We ran r²SCAN on Cl substituting for Co at the Σ11 (113)[1-10] symmetric tilt grain boundary in fluorite CoSi2 (substituting on the most compressed Co site, one solute atom per 0.94 nm²) (remark: not checked against measurements; the solute relaxes over 1 Å off that site) and found that its energy of the segregated solute minus that of the solute on a substitutional site in bulk CoSi2 is 0.67 eV.
When Cu replacing Si at the coincidence-lattice interface between Si-terminated CoSi2(111) and Ta-terminated TaN(0001) in the WC structure (1 solute per 0.86 nm², 7:12 surface unit cell match, twist angle 10.9°, TaN strain -2.2% and -2.2%) is calculated with PBEsol (remark: not checked against measurements; an idealized interface, with no sites tried inside the TaN), the energy change on moving the solute from a substitutional site in bulk CoSi2 to the most stable segregation site is -0.77 eV.
When the S_Si substitutional defect at the coincidence-site-lattice interface of Si-terminated CoSi2(111) with β-phase Si3N4(0001) (substituting on the most compressed Si site, one solute atom per 0.49 nm², matched at 4:1 surface cells, rotated by 0°, Si3N4 strained by -1.2% and -1.2%) is calculated with r²SCAN (remark: not checked against measurements; an idealized interface, with no sites tried inside the Si3N4), the energy of the segregated solute minus that of the solute on a substitutional site in bulk CoSi2 is 1.26 eV.
We ran RPBE on Co substituting for Si at the coincidence interface of Si-terminated CoSi2(111) with Ru(0001) (one antisite atom per 0.86 nm², matched at 7:13 surface cells, rotated by 5.2°, Ru strained by 2% and 2%) (remark: not checked against measurements; an idealized interface, with no sites tried inside the Ru; the antisite atom relaxes over 1 Å off that site) and found that its energy change on moving the solute from a substitutional site in bulk CoSi2 to the most stable segregation site is -0.44 eV.